{"compound": "OH-terminated m-HfO₂(1̄11) (terminal OH: 2.3 nm⁻², bridging OH: 2.3 nm⁻²)", "system": "O atom (bonded to C; O-C 1.14 Å; one of 2 alike) of intact adsorbed Cr(CO)6, coverage 0.76 per nm²", "method": "PBEsol ΔSCF on r2SCAN+rVV10 geometries", "remark": "its lab check passed, but had no case like this; a bond of the surface opens; less sure, as electrons probably drifted into a level that the hole pulls down", "O 1s core ionization energy (relative to the vacuum level of the surface with no adsorbate, calibrated using one experimental peak) [eV]": 538.40, "ΔBE(O 1s) vs. the substrate peak [eV]": 3.06}